Computed values

Task: estimate the HSE06 result for MoCo4Al5 (P4/mmm) (+2.4% biaxial strain in the (001) plane).
Answer: theoretical band gap 0.00 eV

Task: estimate the RS-DDH result for CdK2SiTe4 (I-42m) (ε_biax = +3% in the (110) plane).
Answer: theoretical band gap 2.21 eV